Calculated properties

r²SCAN+rVV10 predicts that SnS (R3) has a density of 4.74 g/cm³, an energy above competing phases of 53 meV/atom and a cohesive energy of 3.74 eV/atom. Experimentally, SnS (Pnma) has a density of 5.08 g/cm³ (288 to 298 K) and a cohesive energy of 682 kJ/mol (heats of formation). DFT-r2SCAN gives MgPoF6 (R-3) a density of 4.86 g/cm³ and a cohesive energy of 4.00 eV/atom. r²SCAN+rVV10 predicts that Ba3AuO4 (No. 139) has a density of 7.22 g/cm³, an energy above competing phases of 51 meV/atom and a cohesive energy of 4.99 eV/atom. SCAN predicts that Ba3BeO4 (No. 167) has a density of 5.75 g/cm³. DFT-r2SCAN predicts that V15IrB16 (No. 25) has a density of 6.49 g/cm³, an energy above competing phases of 30 meV/atom, a cohesive energy of 6.37 eV/atom and a states at Fermi level of 0.39 per eV per atom. DFT-r2SCAN predicts that Ba8O7(O2) (No. 166) has a density of 5.81 g/cm³ and a cohesive energy of 5.04 eV/atom. r²SCAN+rVV10 predicts that Cu4In3AlSe8 (P1) has a density of 5.56 g/cm³, an energy above competing phases of 3 meV/atom and a cohesive energy of 3.70 eV/atom. DFT-r2SCAN gives CsSc3Ir11Sb2 (No. 123) a density of 13.66 g/cm³, an energy above competing phases of 62 meV/atom, a cohesive energy of 6.20 eV/atom and a states at Fermi level of 0.86 per eV per atom. DFT-r2SCAN gives Al4C3 (R-3c) a density of 2.87 g/cm³, an energy above competing phases of 285 meV/atom and a cohesive energy of 5.25 eV/atom. Experiment gives Al4C3 (hexagonal, R-3m) a density of 2.95 g/cm³ (298 K). r²SCAN+rVV10 predicts that β-Sn (I41/amd) has a density of 7.27 g/cm³, a cohesive energy of 3.39 eV/atom and a states at Fermi level of 0.429 per eV per atom. When it is measured, the density is 7.3 g/cm³ (white tin (β, body-centred tetragonal)) and the cohesive energy is 3.12 eV per atom (heats of formation). r²SCAN+U gives Ba2NiPtO6 (No. 11) a density of 7.19 g/cm³. DFT-r2SCAN predicts that KSc5As4Te2 (No. 164) has a density of 4.74 g/cm³, an energy above competing phases of 40 meV/atom, a cohesive energy of 4.60 eV/atom and a states at Fermi level of 0.13 per eV per atom.